DFT results

With r²SCAN, we obtain for AgPbSeF [P4/nmm] (-1.5% biaxial strain in the (001) plane, other dimensions held) a lowest optical phonon at the zone centre (negative if imaginary) of 39.32 cm⁻¹, a mean electronic relative permittivity of 8.573 and a long-wavelength refractive index (mean over directions) of 2.928.